First-principles data

Within r²SCAN, Al2NP (P3m1) is found to have an enthalpy of formation of -0.8 eV per atom.
Within AM05, a (010) slab of ordered PtGe0.5Si0.5 (Pmn2_1, #31) (11.6-Å-thick slab) is found to have an average DOS within approximately ±0.2 eV of the Fermi level of 0.291 states/eV per atom.
InAlO3 (C2/m) was studied in GGA-PBEsol, where its lattice constant a equals 12.83 angstrom, its unit-cell parameter b equals 3.168 angstrom, its c-axis lattice parameter equals 5.912 angstrom, its mass per unit volume equals 5.350 g/cc, its nearest-neighbor distance averaged over all atoms equals 1.842 angstrom and its angle between the a and c axes of the conventional cell equals 101.2 °.
Within MACE-MPA-0 (machine-learned potential), GeSn2N4 (P2_1/m, #11) is found to have a ΘD (elastic) of 335.8 K.
Within GGA-PBE, a sheet of Nb4SeSTe6 (remark: doubtful: it includes the strain energy of another functional's geometry) is found to have a mixing energy relative to isostructural Nb2SeTe3 and Nb2STe3 sheets of -0.582 meV atom⁻¹.
Within HSE06@PBE, the (11-20) surface of BaAg2S2 (P-3m1) (8.8 Å film) is found to have a theoretical energy band gap of 2.1 eV.
Lead at the sodium position in K2NaCl3 (P-3m1, #164) (1-in-4 replacement) was studied in GGA-PBEsol (remark: doubtful: it includes the strain energy of another functional's geometry), where its energy of substitution equals 3.4 eV.
IrPd3 (Pm-3m) was studied in GGA-PBEsol, where its theoretical energy band gap equals 0.0 eV.
A neutral nitrogen vacancy (site 1 of 6) in ordered Hf0.5Zr0.5N (Pm, #6) (24-site supercell) was studied in DFT-LDA, where its average DOS within approximately ±0.4 eV of the Fermi level equals 0.319 states/eV per atom.
Tin at the titanium position in TiMoS2Te2 (P3m1, #156) (1-in-4 replacement) was studied in r²SCAN, where its average DOS within approximately ±0.4 eV of the Fermi level equals 0.348 states/eV per atom.
Within GGA-PBEsol, a (110) slab of B2 RhAl (12.7-Å-thick slab) is found to have a work function Φ of 5.0 eV.
Within rev-vdW-DF2, a sheet of GeBiSbTe4 (R3m, #160) (layer count 2) is found to have a nearest-neighbor distance averaged over all atoms of 3.005 angstrom, a height difference Δz between the highest and lowest atoms of 25.17 angstrom and an average interlayer distance d of 13.99 angstrom.
Within optB88-vdW, HfNiSi2 (Pmn21) is found to have a theoretical energy band gap of 0.0 eV.
Ni4BiAs3P4 (P1) was studied in PET-OMat-S (machine-learned potential), where its enthalpy of formation equals -0.2 eV per atom.
Within GGA-PBEsol, yuanjiangite (AuSn) is found to have a lattice constant a of 4.333 angstrom and a c-axis lattice parameter of 5.541 angstrom. As measured, it has a = 4.314, c = 5.512 Å (NiAs type).
Within r²SCAN, a (110) slab of RhCo4 (I4/m, #87) (7.9-Å-thick slab) is found to have an average DOS within approximately ±0.2 eV of the Fermi level of 0.839 states/eV per atom, a spin polarization near EF of -64.63 % and a largest atomic spin magnetic moment of 2.161 μ_B.
Within GGA-PBEsol, a (110) slab of rock-salt PbSe (8.6-Å-thick slab) is found to have a surface energy per unit area of 0.4 J m-2.
A (110) slab of Rb2KCrF6 (Fm-3m, #225) (12.7-Å-thick slab) was studied in PW91 (remark: doubtful: it includes the strain energy of another functional's geometry), where its surface energy per unit area equals 0.4 J m-2.
Within GGA-PBE, a neutral Al-on-In antisite (site 2 of 4) in InAlN2 (P3m1) (48-atom cell) is found to have an average displacement of first-nearest-neighbor atoms away from the defect site of -0.218 angstrom and a max. displacement of host atoms of 0.272 angstrom.
A sheet of Sb2Te3 was studied in r²SCAN, where its electron effective mass equals 0.11 m0.
Within DFT-LDA, ordered AlAs0.5Sb0.5 (R3m, #160) (biaxially strained by +1.5% in the (0001) plane ({111} in cubic notation)) is found to have a lattice constant a of 4.225 angstrom and a c-axis lattice parameter of 20.27 angstrom.
A neutral antimony vacancy in BaPtSb (P-6m2, #187) (24-atom supercell, elemental reference states) was studied in optB88-vdW (remark: doubtful: it includes the strain energy of another functional's geometry), where its formation energy equals 2.6 eV.
A (0001) slab of In (P6_3/mmc, #194) (13.6-Å-thick slab) was studied in DFT-LDA, where its work function Φ equals 4.1 eV. Experiment gives In (tetragonal, In type, I4/mmm) a work function of 4.08 eV.
A (010) slab of MnFe2Co (Imm2, #44) (8.1-Å-thick slab) was studied in MEAM (force field), where its surface energy per unit area equals 2.1 J m-2.
A sheet of CdSnS2 (R3m, #160) (layer count 2) was studied in PBE+D3 (remark: doubtful), where its electron affinity equals 4.3 eV.
Within PW91, a (111) slab of L12 Pt3Zn (Pm-3m, #221) (4.5-Å-thick slab) is found to have an average DOS within approximately ±0.2 eV of the Fermi level of 1.056 states/eV per atom.
A (11-20) slab of Nb2CN (P3m1, #156) (6.5-Å-thick slab) was studied in GGA-PBEsol, where its nearest-neighbor distance averaged over all atoms equals 1.975 angstrom, its film thickness measured between the outermost atomic centers equals 4.941 angstrom and its minimum interatomic distance equals 1.932 angstrom.
In substituting for Co in CoRh2O4 (I41/amd) (1 in 4) was studied in GGA-PBEsol (remark: doubtful: the moment doesn't fit the electron count, so bands are partly filled on this k-mesh), where its total spin magnetic moment of the cell equals 2.314 μ_B and its largest atomic spin magnetic moment equals 2.284 μ_B.
Within r²SCAN, neutral interstitial hydrogen in bcc Nb (32-site supercell) is found to have an average DOS within approximately ±0.4 eV of the Fermi level of 1.262 states/eV per atom.
Within GGA-PBE, a neutral In-on-P antisite in InAl3AsPSb2 (Pmm2) (32-atom cell, from the pure elements) is found to have a formation energy of 2.3 eV.
ordered Al0.75In0.25P (P-43m, #215) was studied in PBE+D4, where its vt (polycrystal) equals 3.695 km s⁻¹ and its ΘD (elastic) equals 441.5 K.
Within GGA-PBEsol, a neutral titanium vacancy in TiNbC2 (P4/mmm, #123) (32-atom supercell, elemental reference states) is found to have a formation energy of 6.9 eV.